[PBEsol on HSE06 geometries] h-boron nitride, hydrogen–oxygen complex (H_i–O_N), at the measured lattice, charge +1, spin 1/2, about Cs symmetry, nucleus: B with 3 N at 1.44 to 1.46 Å, 2.98 Å from the atom with the most spin, mean of 2 alike: isotropic ¹¹B hyperfine coupling a = -3.75 MHz, axial ¹¹B hyperfine coupling b (A∥ = a + 2b) = 0.77 MHz, quadrupole coupling eQVzz/h of ¹¹B = 3.36 MHz, net spin on the atom (in its Voronoi cell) = 0.006 electrons